Q: What does r²SCAN give for a symmetric Σ7 (321)[-111] tilt grain boundary in NiAl (CsCl structure) decorated with Ru on Al sites (1.09 solute atoms/nm²)?
A: The minimum Ru-Ni distance is 2.53 Å, the minimum Ru-Al distance is 2.56 Å, the Q_Bader of solute Ru is -0.85 e and the extra boundary-normal displacement of the grains compared with the clean boundary (positive = expansion) is 0.01 Å.